Simulation summary

## Pd(111) surface carrying 30.5 adsorbed fluorine atoms per nm², with no termination before adsorption, lateral cell area of 0.79 nm²
r²SCAN+rVV10 results
remark: a rebuilt layer, which a real surface needn't reach; from a provisional projection; its electronic state is in doubt; r2SCAN+rVV10's magnetism here may be an artefact
initial-state average ICOHP of the back bonds to Pd left unbroken, for surface Pd that gains 1 added F neighbours: -0.86 eV
⟨ICOHP⟩ of intact Pd–Pd backbonds, after modification, surface Pd with 1 added F: -0.85 eV